{"formula": "scandium bismuth telluride Sc5BiTe4", "sg": "Immm, No. 71", "case": "neutral antisite Bi on the Sc sublattice (site 2 of 3), vs. pure elements, 30 atoms/cell", "xc": "HSE06", "remark": "doubtful: it includes the strain energy of another functional's geometry", "defect formation enthalpy ΔHf [eV]": 2.49}
{"formula": "Zn7S4Se3", "sg": "R3m, No. 160", "case": "substitutional P on the Se site (site 1 of 3), 1 out of 9", "xc": "r²SCAN", "unit-cell parameter a [angstrom]": 3.873, "c-axis lattice parameter [angstrom]": 67.12, "⟨d⟩ from the doped site to its 4 NNs [angstrom]": 2.304, "change in average atomic volume [%]": -0.690}
{"formula": "Sb4SiSe7S", "sg": "R3m, No. 160", "xc": "TPSSh", "median optical transition energy [eV]": 3.789}
{"formula": "La-Rh-Cu-Zn compound LaRhCuZn", "sg": "R3m, No. 160", "case": "(11-20) face, film 6.4 angstroms in thickness", "xc": "GGA-PBEsol", "surface energy per unit area [J m-2]": 1.27}
{"formula": "gadolinium copper oxide GdCuO2", "sg": "R-3m, No. 166", "case": "(11-20) face, film 7.2 angstroms in thickness", "xc": "HSE06", "ionization potential (IP) [eV]": 4.68}
{"formula": "barium vanadium oxide Ba3VO5", "sg": "I4/mcm, No. 140", "case": "neutral Ba self-interstitial, vs. pure elements, 36 atoms/cell", "xc": "WC", "remark": "doubtful: it includes the strain energy of another functional's geometry", "defect formation enthalpy ΔHf [eV]": 4.13}
{"formula": "Nb3Br8", "case": "Hf substituting for Nb in a sheet, 1 in 9", "xc": "r²SCAN", "unit-cell parameter a [angstrom]": 7.151, "thickness d from the bottommost to the topmost atom [angstrom]": 3.758, "⟨d⟩ from the doped site to its 8 NNs [angstrom]": 2.769, "per-atom area change ΔA/A0 [%]": 0.846}
{"formula": "hafnium tin selenide Hf2SnSe6", "case": "substitutional vanadium on the Sn site in a sheet, 1 out of 4", "xc": "r2SCAN+rVV10", "ionization potential (IP) [eV]": 6.05}
{"formula": "strontium copper oxide SrCu2O3", "sg": "Cmmm, No. 65", "case": "substitutional Ni on the Cu site, 1 out of 12", "xc": "r²SCAN", "remark": "doubtful", "substitution energy [eV]": -0.77}
{"formula": "Mg4In5Ga", "sg": "P4/mmm", "case": "(110) surface, 9.1 Å film", "xc": "HSE06", "D(E) averaged from about 0.2 eV below to about 0.2 eV above EF [states/eV per atom]": 0.378}
{"formula": "α-silver gallium oxide", "sg": "R-3m, No. 166", "case": "substitutional Cr on the Ga site, 1 out of 7", "xc": "r2SCAN+rVV10", "net spin magnetic moment per cell [Bohr magnetons]": 3, "largest atomic spin magnetic moment [Bohr magnetons]": 2.875}
{"formula": "MgCd4S5", "sg": "I-4m2", "case": "(100) surface, 8.2 Å film", "xc": "N12-SX", "ionization potential (IP) [eV]": 6.51}
{"formula": "SrPdRuGe2", "sg": "I-4m2", "case": "(100) surface, 4.2 Å film", "xc": "r²SCAN", "remark": "doubtful", "D(E) averaged from about 0.2 eV below to about 0.2 eV above EF [states/eV per atom]": 0.548}
{"formula": "Sc3NbPd12", "sg": "P4/mmm", "case": "neutral Pd-on-Sc antisite (site 1 of 2), 32-atom cell", "xc": "SOGGA11", "D(E) averaged from about 0.4 eV below to about 0.4 eV above EF [states/eV per atom]": 0.566}
{"formula": "Mo-Ni-Cu compound MoNiCu2", "sg": "P4mm, No. 99", "case": "substitutional Zn on the Ni site, 1 out of 8", "xc": "r²SCAN", "substitution energy [eV]": -0.14}
{"formula": "barium titanium ruthenium oxide Ba2TiRuO6", "sg": "Cmmm, No. 65", "case": "substitutional La on the Ba site, 1 out of 6", "xc": "vdW-DF-C09", "remark": "doubtful: it includes the strain energy of another functional's geometry", "substitution energy [eV]": -1.59}
{"formula": "Al5PAsSb3", "sg": "R3m", "case": "(11-20) surface, 4.2 Å film", "xc": "HSE06", "calculated electronic band gap [eV]": 2.34}
{"formula": "La4As2SbBi", "sg": "P2/m, No. 10", "case": "substitutional Lu on the La site (next to 3 As, 2 Bi and 1 Sb), 1 out of 16", "xc": "GGA-PBEsol", "D(E) averaged from about 0.4 eV below to about 0.4 eV above EF [states/eV per atom]": 0.232}
{"formula": "Y2ScIn3Se6", "sg": "C2/m", "case": "(010) surface, 6.0 Å film", "xc": "HISS", "electron affinity χ [eV]": 3.09}
{"formula": "radium cadmium arsenide RaCd2As2", "sg": "P-3m1, No. 164", "case": "substitutional Si on the As site, with 25% silicon", "xc": "HSE06", "calculated occupied-unoccupied gap [eV]": 0.000}
{"formula": "Ca-La-Cu-Ga compound Ca2LaCu4Ga2", "sg": "C2/m, No. 12", "case": "(110) face, film 7.8 angstroms in thickness", "xc": "HSE06", "calculated electronic band gap [eV]": 0.00}
{"formula": "Mg-Zr compound Mg3Zr", "sg": "P4/mmm, No. 123", "case": "neutral Zr vacancy, 48-atom supercell", "xc": "GGA-PBEsol", "D(E) averaged from about 0.4 eV below to about 0.4 eV above EF [states/eV per atom]": 0.652}
{"formula": "niobium zinc tin carbide Nb4ZnSnC2", "sg": "P-6m2, No. 187", "case": "(11-20) face, film 4.8 angstroms in thickness", "xc": "r²SCAN", "workfunction [eV]": 3.94}
{"formula": "VTeSe4", "sg": "P-1, No. 2", "case": "nanosheet, layer count 1", "xc": "r2SCAN+D3(BJ)", "electron affinity χ [eV]": 5.01}
{"formula": "yttrium scandium aluminum nitride YSc3Al4N8", "sg": "Cm, No. 8", "case": "neutral Al vacancy (site 4 of 4), 48-atom supercell", "xc": "r²SCAN", "remark": "doubtful: the moment doesn't fit the electron count, so bands are partly filled on this k-mesh", "net spin magnetic moment per cell [Bohr magnetons]": 2.122, "largest atomic spin magnetic moment [Bohr magnetons]": 0.455}
{"formula": "niobium molybdenum carbide Nb2Mo2C3", "sg": "C2/m, No. 12", "xc": "r²SCAN", "remark": "doubtful: the cell may not be fully relaxed", "unit-cell parameter a [angstrom]": 10.36, "c-axis lattice parameter [angstrom]": 5.370}
{"formula": "strontium gallium silicide SrGaSi", "sg": "P-6m2, No. 187", "case": "substitutional In on the Ga site, 1 out of 8", "xc": "MS-B86bl", "remark": "doubtful: it includes the strain energy of another functional's geometry", "substitution energy [eV]": 0.54}
{"formula": "hafnium platinum oxide HfPt2O6", "sg": "P-31m, No. 162", "case": "neutral Hf self-interstitial, 27-atom supercell", "xc": "r2SCAN+D3(BJ)", "calculated largest energy gap near the Fermi level [eV]": 0.375, "calculated occupied-unoccupied gap [eV]": 0.286}
{"formula": "ZnSiO3", "sg": "R3m", "case": "N substituting for O (site 1 of 3), 16.7% N", "xc": "SCAN", "net spin magnetic moment per cell [Bohr magnetons]": 1, "largest atomic spin magnetic moment [Bohr magnetons]": 0.569}
{"formula": "barium scandium oxide Ba2ScO4", "sg": "I4/mmm, No. 139", "case": "(100) face, film 6.2 angstroms in thickness", "xc": "HSE03", "calculated electronic band gap [eV]": 0.00}
{"formula": "Ti-Rh-Pd-Ga compound TiRhPdGa", "sg": "I-4m2, No. 119", "xc": "GGA-PBEsol", "remark": "doubtful: the average over energy may be far from the value at the Fermi level itself, and can even change the other way", "D(E) averaged from about 0.4 eV below to about 0.4 eV above EF [states/eV per atom]": 0.571}
{"formula": "TaCo2Al", "sg": "Fm-3m", "case": "Ni substituting for Co, 1 in 16", "xc": "r²SCAN", "substitution energy [eV]": 0.12}